First-principles data

crystal  space group  system  functional  remark  result
Al$_2$SbAs  P$\bar{4}$m2, No. 115  Zr-for-Al substitution ($\mathrm{Zr_{Al}}$), an ordered alloy  DFT-HSE06  a further charge may be stable; this method missed its lab check  maximum stable charge state 1 e; lowest thermodynamically stable charge state 0.00 e
Al$_8$SbAs$_7$  F$\bar{4}$3m, No. 216  S-for-As substitution ($\mathrm{S_{As}}$), an ordered alloy, on the 24g site with 4 Al neighbours at a mean 2.47 Å  DFT-HSE06  this method missed its lab check  maximum stable charge state 1 e; lowest thermodynamically stable charge state 0.00 e
As$_2$Se$_3$ (arsenic selenide)  C2/m, No. 12  Pd in an interstitial position ($\mathrm{Pd_{i}}$)  DD-RSH-CAM  a lower state may be missing; a further charge may be stable; a charge may not be stable; this method missed its lab check  maximum stable charge state 2 e
α-TeO2  P41212  Ag on Te's site  DD-RSH-CAM  -  maximum stable charge state 1 e; lowest thermodynamically stable charge state -3 e
wurtzite beryllium oxide  -  K in an interstitial position ($\mathrm{K_{i}}$)  r2SCAN with HSE06 band edges  a lower state may be missing; the carriers may be the host's own; a further charge may be stable  maximum stable charge state 1 e; lowest thermodynamically stable charge state 0.00 e
rhombohedral bismuth(III) selenide  R$\bar{3}$m, No. 166  Li in an interstitial position ($\mathrm{Li_{i}}$)  DD-RSH-CAM  a lower state may be missing; this method missed its lab check  maximum stable charge state 1 e; lowest thermodynamically stable charge state 0.00 e
luzonite-type Ga$_3$AlAs$_4$  -  Zn in an interstitial position ($\mathrm{Zn_{i}}$), an ordered alloy  r2SCAN with HSE06 band edges  a further charge may be stable; a lower state may be missing  maximum stable charge state 2 e
InAlP$_2$  P$\bar{4}$m2, No. 115  Be-for-Al substitution ($\mathrm{Be_{Al}}$)  r2SCAN with HSE06 band edges  this method missed its lab check  maximum stable charge state 0.00 e; lowest thermodynamically stable charge state -1 e
InAl$_3$P$_4$  P$\bar{4}$3m, No. 215  Be-for-Al substitution ($\mathrm{Be_{Al}}$), an ordered alloy  DFT-HSE06  not checked against measurements  maximum stable charge state 0.00 e; lowest thermodynamically stable charge state -1 e
HfZrO$_4$ (HZO)  Cmmm, No. 65  P-for-O substitution ($\mathrm{P_{O}}$), on the 4g site with 1 Hf + 2 Zr neighbours at a mean 2.10 Å  DFT-HSE06  not checked against measurements  maximum stable charge state 7 e
Ga$_3$AlP$_4$  P$\bar{4}$3m, No. 215  C in an interstitial position ($\mathrm{C_{i}}$), an ordered alloy  r2SCAN with HSE06 band edges  a lower state may be missing; a charge may not be stable  maximum stable charge state 2 e
InSb (indium antimonide)  -  Bi-for-In substitution ($\mathrm{Bi_{In}}$)  r2SCAN+rVV10 with HSE06 band edges  a lower state may be missing; a further charge may be stable; this method missed its lab check  maximum stable charge state 1 e
InAl3As4  P-43m  Fe on In's site, an ordered alloy  r2SCAN with HSE06 band edges  this method missed its lab check  maximum stable charge state 0.00 e; lowest thermodynamically stable charge state -1 e
CdTe (cadmium telluride)  -  H in an interstitial position ($\mathrm{H_{i}}$)  DD-RSH-CAM  this method missed its lab check  maximum stable charge state 1 e; lowest thermodynamically stable charge state -1 e
rhombohedral LAO  R$\bar{3}$c, No. 167  Ge-for-La substitution ($\mathrm{Ge_{La}}$)  DD-RSH-CAM  this method missed its lab check  maximum stable charge state 1 e; lowest thermodynamically stable charge state -1 e
In$_3$AlAs$_4$  P$\bar{4}$3m, No. 215  Re-for-In substitution ($\mathrm{Re_{In}}$), an ordered alloy  DD-RSH-CAM  a charge may not be stable  maximum stable charge state 2 e
Al$_4$Sb$_3$As  P$\bar{4}$3m, No. 215  Te-for-As substitution ($\mathrm{Te_{As}}$), an ordered alloy  r2SCAN+rVV10 with HSE06 band edges  a further charge may be stable; this method missed its lab check  maximum stable charge state 1 e; lowest thermodynamically stable charge state 0.00 e
GaAl$_3$P$_4$  P$\bar{4}$3m, No. 215  Pd-for-Ga substitution ($\mathrm{Pd_{Ga}}$), an ordered alloy  DD-RSH-CAM  -  maximum stable charge state 1 e; lowest thermodynamically stable charge state -2 e
Pb$_2$ZrTiO$_6$ (PZT 50/50)  R3m, No. 160  Re-for-Zr substitution ($\mathrm{Re_{Zr}}$)  r2SCAN with HSE06 band edges  -  maximum stable charge state 3 e; lowest thermodynamically stable charge state -3 e
zinc-blende aluminum phosphide  -  Au-for-Al substitution ($\mathrm{Au_{Al}}$)  DFT-HSE06  -  maximum stable charge state 1 e; lowest thermodynamically stable charge state -2 e
rhombohedral BTO  -  Ag-for-Ti substitution ($\mathrm{Ag_{Ti}}$)  DFT-HSE06  a further charge may be stable  maximum stable charge state 1 e; lowest thermodynamically stable charge state -3 e
anatase titanium dioxide  -  In-for-Ti substitution ($\mathrm{In_{Ti}}$)  r2SCAN with HSE06 band edges  this method missed its lab check  maximum stable charge state 3 e; lowest thermodynamically stable charge state -1 e
Ge$_4$SeS$_3$  P$\bar{1}$, No. 2  F-for-S substitution ($\mathrm{F_{S}}$), an ordered alloy, on the 2i site with 3 Ge neighbours at a mean 2.44 Å  DD-RSH-CAM  this method missed its lab check  maximum stable charge state 1 e; lowest thermodynamically stable charge state -1 e
cristobalite-like GeSe2  I-42d  interstitial N  r2SCAN+rVV10 with HSE06 band edges  a lower state may be missing; a further charge may be stable  maximum stable charge state 1 e; lowest thermodynamically stable charge state -1 e
2H-MoTe2  P63/mmc  Ca on Mo's site  r2SCAN+rVV10 with HSE06 band edges  -  maximum stable charge state 0.00 e; lowest thermodynamically stable charge state -2 e
tetragonal PbTiO3  P4mm  Ir on Ti's site  DD-RSH-CAM  -  maximum stable charge state 2 e
MgZn$_3$Se$_4$  P$\bar{4}$3m, No. 215  Gd-for-Zn substitution ($\mathrm{Gd_{Zn}}$), an ordered alloy  r2SCAN with HSE06 band edges  this method missed its lab check  maximum stable charge state 1 e; lowest thermodynamically stable charge state 0.00 e
zinc-blende ZnS  -  Li in an interstitial position ($\mathrm{Li_{i}}$)  DFT-HSE06  a lower state may be missing; this method missed its lab check  maximum stable charge state 1 e; lowest thermodynamically stable charge state 0.00 e
Bi3SbTe6  R-3m  interstitial C, an ordered alloy  DFT-HSE06  a lower state may be missing; a charge may not be stable; a further charge may be stable; this method missed its lab check  maximum stable charge state 4 e
orthorhombic antimony triselenide  Pnma, No. 62  Zr-for-Sb substitution ($\mathrm{Zr_{Sb}}$), on the 4c site with 5 Se neighbours at a mean 2.84 Å  r2SCAN+rVV10 with HSE06 band edges  this method missed its lab check  maximum stable charge state 1 e; lowest thermodynamically stable charge state -1 e
GaAl7N8  Cm  Li on Ga's site, an ordered alloy  DD-RSH-CAM  a further charge may be stable  maximum stable charge state 3 e; lowest thermodynamically stable charge state -2 e
YAG (YAG)  Ia$\bar{3}$d, No. 230  Li-for-Y substitution ($\mathrm{Li_{Y}}$)  DD-RSH-CAM  a further charge may be stable  maximum stable charge state 1 e; lowest thermodynamically stable charge state -2 e